DFT results

transition-state theory on rev-vdW-DF2//r2SCAN+rVV10 predicts that the etch step (*Si)(*SiF)2SiF + H2O(g) → (*Si)(*SiF)SiF(OH) + *SiHF (H2O breaking the Si-Si chain bond) on Si(110) surface with each topmost Si atom bonded to one F atom (computational cell spanning 1.25 nm² in the surface plane) (remark: r2SCAN+rVV10 missed its lab check on barriers) has a log10 of the rate of crossing the barrier in s⁻¹ (from the gas at 1 Torr, per free site, 25 °C) of -36.3, a log10 of the rate of crossing the barrier in s⁻¹ (from the gas at 1 Torr, per free site, 250 °C) of -19.6, a log10 of the rate of crossing the barrier in s⁻¹ (from the gas at 1 Torr, per free site, 600 °C) of -10.6, a log10 of the rate constant of crossing the barrier in s⁻¹ (from the adsorbed state, 25 °C) of -31.7, a log10 of the rate constant of crossing the barrier in s⁻¹ (from the adsorbed state, 250 °C) of -13.0 and a log10 of the rate constant of crossing the barrier in s⁻¹ (from the adsorbed state, 600 °C) of -3.0.

transition-state theory on RPBE//r2SCAN+rVV10 predicts that the etch step (*O)3Si(OH) + HCl(g) → (*O)3SiCl + H2O(g) (HCl replacing OH) on amorphous SiO2 with 4.1 OH per nm² (at a site where one Si atom starts bonded to O at 1.60, O at 1.63, O at 1.64, O at 1.64 Å, 1.45 nm² cell) (remark: r2SCAN+rVV10 missed its lab check on barriers; one patch of a glass that a learned potential made; one site of one small amorphous model; the surface is metastable, as it has a lower form) has a log10 of the rate of crossing the barrier in s⁻¹ (from the gas at 1 Torr, per free site, 25 °C) of -18.7, a log10 of the rate of crossing the barrier in s⁻¹ (from the gas at 1 Torr, per free site, 250 °C) of -9.7 and a log10 of the rate of crossing the barrier in s⁻¹ (from the gas at 1 Torr, per free site, 600 °C) of -4.9.